Simulation summary

When GaP (F-43m) with Mg on 3.12% of the Ga sites (7.7×10²⁰ cm⁻³) (periodic array of neutral dopants, at the undoped r2SCAN lattice, no spin-orbit coupling) is calculated with r²SCAN (remark: not checked against measurements), the Fermi level below the valence band edge (undoped host with as many holes in rigid bands) is 0.216 eV and the density of states at the Fermi level (undoped host with as many holes in rigid bands) is 5.5e+21 per eV per cm³.